[r2SCAN] Zr₅GeSb₃(101̄1) surface (#193), terminated by a half-occupied layer of Zr₂Ge over Sb: outward displacement of the outermost Zr atoms relative to the slab centre = -0.34 Å, outward displacement of the outermost Ge atoms relative to the slab centre = 0.37 Å
[r2SCAN] beta-Sn (I41/amd), (110) surface, ending in half a plane of Sn over Sn: outward displacement of the outermost Sn atoms relative to the slab centre = 0.20 Å
[r2SCAN] gadolinium titanate (Gd₂Ti₂O₇) (#12), (1 1 1)-oriented surface, terminated by O over GdO: outward displacement of the outermost O atoms relative to the slab centre = -0.11 Å
[r²SCAN+rVV10] ordered Ba₀.₂₅Sr₀.₂₅Ca₀.₅Se(1 1 1) surface (#10), terminated by BaSrCa₂Se₄ over BaSrCa₂Se₄: outward displacement of the outermost Ba atoms relative to the slab centre = 0.16 Å, outward displacement of the outermost Sr atoms relative to the slab centre = -0.09 Å, outward displacement of the outermost Ca atoms relative to the slab centre = -0.17 Å
[r2SCAN] La₂TiVN₅(0 1 0) surface (#36), terminated by a half-occupied layer of N over N: outward displacement of the outermost N atoms relative to the slab centre = -0.26 Å
[r2SCAN] HfTa5C4 (C2/m), (001) surface, ending in half a plane of Ta over Ta and C: outward displacement of the outermost Ta atoms relative to the slab centre = -0.18 Å
[r²SCAN+U] scandium chromite (ScCrO₃) (#62), (1 0 0)-oriented surface, terminated by 2 O over ScO: outward displacement of the outermost O atoms relative to the slab centre = -0.20 Å
[r2SCAN] Li3SrMnN3 (R-3), (10-11) surface, ending in Li over N: outward displacement of the outermost Li atoms relative to the slab centre = -0.09 Å
[r2SCAN] LaScGe(0 0 1) surface (#139), terminated by La over Ge: outward displacement of the outermost La atoms relative to the slab centre = -0.12 Å
[r2SCAN] Ni₃In₂S₂ shandite(0001) surface, terminated by a half-occupied layer of In over S: outward displacement of the outermost In atoms relative to the slab centre = 0.18 Å
[r2SCAN] K4Ti3S14 (C2/c), (20-1) surface, ending in half a plane of K2S4 over S, Ti, S, S, S, K, S, Ti, S, K, S, S, S, Ti, S, K2S4 and S: outward displacement of the outermost K atoms relative to the slab centre = -0.44 Å
[r2SCAN] Heusler Co₂MnSi(1 1 0) surface, terminated by Co₂MnSi over Co₂MnSi: outward displacement of the outermost Co atoms relative to the slab centre = 0.00 Å, outward displacement of the outermost Mn atoms relative to the slab centre = 0.07 Å, outward displacement of the outermost Si atoms relative to the slab centre = -0.09 Å
[r2SCAN] SrRu₂Ge₂(0 0 1) surface (#139), terminated by a half-occupied layer of Sr over Ge: outward displacement of the outermost Sr atoms relative to the slab centre = -0.27 Å
[r2SCAN] Sc₃CuS(1 0 0) surface (#63), terminated by Sc₃CuS over Sc₃CuS: outward displacement of the outermost Sc atoms relative to the slab centre = -0.16 Å, outward displacement of the outermost Cu atoms relative to the slab centre = -0.19 Å, outward displacement of the outermost S atoms relative to the slab centre = 0.17 Å
[r2SCAN] BiCuMgS3 (P21/m), (10-1) surface, ending in Bi over S: outward displacement of the outermost Bi atoms relative to the slab centre = -0.36 Å
[r²SCAN+rVV10] Ba₈AgBi₅(1 0 0) surface (#82), terminated by a half-occupied layer of AgBi over 2 Ba: outward displacement of the outermost Ag atoms relative to the slab centre = -0.25 Å, outward displacement of the outermost Bi atoms relative to the slab centre = 0.01 Å
[r2SCAN] CeBS3 (Pna21), (110) surface, ending in B over 2 S: outward displacement of the outermost B atoms relative to the slab centre = -0.06 Å
[r2SCAN] La₂OSeF₂(101̄7) surface (#166), terminated by F over O: outward displacement of the outermost F atoms relative to the slab centre = -0.23 Å
[r2SCAN] NaAg₃O₂(0 1 1) surface (#72), terminated by a half-occupied layer of Na over O: outward displacement of the outermost Na atoms relative to the slab centre = 0.13 Å
[r²SCAN+rVV10] vacancy-ordered double perovskite rubidium hexaiodoplatinate(1 1 1) surface, terminated by RbI₃ over Pt: outward displacement of the outermost I atoms relative to the slab centre = 0.01 Å, outward displacement of the outermost Rb atoms relative to the slab centre = -0.28 Å
[r2SCAN] Ag₂MgF₈(0 0 1) surface (#14), terminated by F (out of AgF) over F, Ag (out of AgF), F, F, Mg, F, F, AgF, F, F, AgF and F: outward displacement of the outermost F atoms relative to the slab centre = -1.14 Å
[r2SCAN] MgNb₂S₄(1 0 0) surface (#58), terminated by 2 S over MgNb₂: outward displacement of the outermost S atoms relative to the slab centre = 0.05 Å
[r²SCAN+rVV10] BaZnS2 (Pnma), (101) surface, ending in Ba over Zn: outward displacement of the outermost Ba atoms relative to the slab centre = -0.66 Å
[r2SCAN] Ba₇Pd(BO₃)₆(112̄0) surface (#148), terminated by a half-occupied layer of Ba₂O₂ over Ba: outward displacement of the outermost O atoms relative to the slab centre = -0.12 Å, outward displacement of the outermost Ba atoms relative to the slab centre = -0.26 Å
[r2SCAN] CaAs₃(1 0 0) surface (#2), terminated by As over Ca: outward displacement of the outermost As atoms relative to the slab centre = -0.17 Å
[r2SCAN] Ba3Si2B6O16 (P-1), (011) surface, ending in half a plane of Ba over B: outward displacement of the outermost Ba atoms relative to the slab centre = -0.17 Å
[r²SCAN+rVV10] RbHgSbSe₃(1 1 1) surface (#14), terminated by RbHgSe over Se: outward displacement of the outermost Se atoms relative to the slab centre = 0.02 Å, outward displacement of the outermost Rb atoms relative to the slab centre = -0.08 Å, outward displacement of the outermost Hg atoms relative to the slab centre = -0.41 Å
[r2SCAN] LaZn₂AlGe(1 1 2) surface (#129), terminated by ZnGe over La₂Zn₂Al₂: outward displacement of the outermost Ge atoms relative to the slab centre = -0.01 Å, outward displacement of the outermost Zn atoms relative to the slab centre = -0.21 Å
[r2SCAN] RuIrPdPt(1 0 0) surface (#99), terminated by a half-occupied layer of RuPd over IrPt: outward displacement of the outermost Ru atoms relative to the slab centre = -0.19 Å, outward displacement of the outermost Pd atoms relative to the slab centre = -0.10 Å
[r²SCAN+rVV10] Cu2ZrTe3 (C2/m), (20-1) surface, ending in Te over Te and Zr: outward displacement of the outermost Te atoms relative to the slab centre = 0.01 Å
[r2SCAN] ThCr2Si2-type TbIr₂Si₂(1 0 1) surface, terminated by Si over Ir: outward displacement of the outermost Si atoms relative to the slab centre = 0.22 Å
[r²SCAN+rVV10] PrAs (Fm-3m), (111) surface, ending in half a plane of Pr over As: outward displacement of the outermost Pr atoms relative to the slab centre = -0.36 Å